According to DFT-PBEsol, monoclinic ordered BeGeP<sub>1.5</sub>As<sub>0.5</sub> (C2) has a calculated smallest direct gap of 1.014 eV.
According to DFT-PBEsol, trigonal ordered Cd<sub>0.5</sub>Hg<sub>0.25</sub>Zn<sub>0.25</sub>Se (P3m1) (remark: doubtful: the gap is so narrow that the bands may be crossed or inverted) has a calculated smallest direct gap of 0.062 eV.
At the hybrid DFT (HSE06) level, trigonal Sr<sub>2</sub>GeSe<sub>3</sub> (P-3m1) shows a calculated smallest direct gap of 2.211 eV.
According to optPBE-vdW, CuAlO2 (Pna21) has a calculated smallest direct gap of 0.632 eV.
At the hybrid DFT (HSE06) level, orthorhombic ordered Si<sub>0.5</sub>Sn<sub>0.5</sub> (Imm2) (at 1 gigapascals) shows a calculated smallest direct gap of 0.660 eV.
At the evGW@r²SCAN level, triclinic Sb<sub>2</sub>SnSe<sub>5</sub> (P1) (-2.4% isotropic strain within the (001) plane) shows a calculated smallest direct gap of 2.609 eV.
At the DFT-PBEsol level, tetragonal Rb<sub>2</sub>TaSBr<sub>5</sub> (I4mm) shows a calculated smallest direct gap of 1.622 eV.
According to hybrid DFT (HSE06), CsRbCu2BrCl3 (Cm) has a calculated smallest direct gap of 3.274 eV.
At the HSE12 level, tetragonal LiPbSb (P4/nmm) shows a calculated smallest direct gap of 1.185 eV.
Experimentally, SiC (cubic, F-43m) at ambient pressure has a smallest direct gap of 6.0 eV (300 K). At the HISS level, 8H-SiC (at 4 gigapascals) shows a calculated smallest direct gap of 4.464 eV.
At the GW (G0W0 from r²SCAN) level, FeRu3Ga12 (Amm2) (+3.6% biaxial strain in the (001) plane, other dimensions held) shows a calculated smallest direct gap of 0.641 eV.
According to revPBE0, orthorhombic ordered Cd<sub>0.5</sub>Zn<sub>0.5</sub>Se<sub>0.5</sub>Te<sub>0.5</sub> (Pmm2) has a calculated smallest direct gap of 2.175 eV.
According to MN15-L, ilmenite-type ZnGeO3 (R-3) (+1.2% biaxial strain in the (0001) plane) has a calculated smallest direct gap of 3.384 eV.
At the rVV10 level, AsCl2Br (P1) (at 2 GPa) shows a calculated smallest direct gap of 1.978 eV.
At the B1WC level, chalcopyrite ZnSnN<sub>2</sub> shows a calculated smallest direct gap of 1.192 eV.
According to GW (G0W0 from HSE06), KLi2F3 (I4/mmm, #139) (using the RbLi2F3 cell parameters) has a calculated smallest direct gap of 11.82 eV.
At the PBEsol0 level, Ga5As4Sb (Cm) shows a calculated smallest direct gap of 1.522 eV.
According to hybrid DFT (HSE06), monoclinic NaTlCdTe<sub>2</sub> (C2/m) has a calculated smallest direct gap of 1.712 eV.
According to hybrid DFT (HSE06), trigonal Rb<sub>2</sub>PdF<sub>6</sub> (P-3m1) (at 5 gigapascals) has a calculated smallest direct gap of 4.372 eV.
According to TPSS, orthorhombic CN (Pnnm) (-1.5% isotropic strain within the (010) plane) has a calculated smallest direct gap of 5.201 eV.
At the DD-r²SCANH level, orthorhombic HgF<sub>2</sub> (Pnma) (+2% uniaxial deformation along [100]) shows a calculated smallest direct gap of 4.061 eV.
Experiment gives ZrO2 (tetragonal, P42/nmc) a smallest direct gap of 5.87 eV (film, nanostructure, 5 nm layers in Al2O3 nanolaminate, Al2O3 absorption subtracted, optical transmission and reflection). At the hybrid DFT (HSE06) level, ZrO2 (P42/nmc) (+1% uniaxial strain along [001]) shows a calculated smallest direct gap of 5.836 eV.
According to DFT-PBEsol, CaY2SnO6 (R3) (+3% biaxial strain in the (10-10) plane) has a calculated smallest direct gap of 3.472 eV.
At the hybrid DFT (HSE06) level, cubic RuTe<sub>2</sub> (Pa-3) shows a calculated smallest direct gap of 1.028 eV.